porous organosilicate glass (SiCOH) with two methyl groups to three Si (modelled as Si27C18O45H54), one HF molecule, at one cell's bottleneck, centred 2.25 Å from the nearest atom of the undisturbed glass, closest contact F to H 2.40 Å by r2SCAN+rVV10 (remark: the glass is a bond-switching model; the top is approximate, as no saddle converged) -> diffusion jump length λ 3.7 Å, maximum net displacement of a glass atom in the jump over the barrier 0.7 Å, single-hop migration barrier from the shallower site (coarser settings) 0.20 eV, single-hop migration barrier from the deeper site (coarser settings) 0.26 eV
hydrogenated amorphous silicon nitride (SiN:H) with 20% H (modelled as Si44N62H26), one Ar atom, at one cell's bottleneck, in a ring of 7 Si and 7 N atoms, centred 1.72 Å from the nearest atom of the undisturbed glass, closest contact Ar to H 2.33 Å by r2SCAN+rVV10 (remark: the glass is a bond-switching model; bonds of the glass change) -> diffusion jump length λ 5.9 Å, maximum net displacement of a glass atom in the jump over the barrier 0.9 Å, single-hop migration barrier from the shallower site (coarser settings) 1.55 eV, single-hop migration barrier from the deeper site (coarser settings) 2.24 eV
B-doped silica glass with B/Si = 4/15 (simulated as Si30B8O72), one Ar atom, diffusion bottleneck of a single cell, in an Si8B3O11 ring, centered 1.92 Å from the closest atom of the guest-free glass, closest contact d(Ar–O) = 2.67 Å by r2SCAN+rVV10 (remark: the glass is a bond-switching model) -> diffusion jump length λ 4.4 Å, maximum net displacement of a glass atom in the jump over the barrier 0.5 Å, single-hop migration barrier from the shallower site (coarser settings) 0.47 eV, single-hop migration barrier from the deeper site (coarser settings) 1.18 eV
vitreous AlN, one Kr atom, bottleneck of one cell, d(center–nearest atom) = 0.85 Å in the unperturbed host, guest–host d_min = 2.60 Å for Kr···N by r2SCAN+rVV10 (remark: a learned potential made the glass; bonds of the glass change; the gas only turns or shifts at the saddle; a lower path may be missing) -> diffusion jump length λ 0.3 Å, maximum net displacement of a glass atom in the jump over the barrier 0.7 Å, single-hop migration barrier from the shallower site (coarser settings) 0.02 eV, single-hop migration barrier from the deeper site (coarser settings) 0.16 eV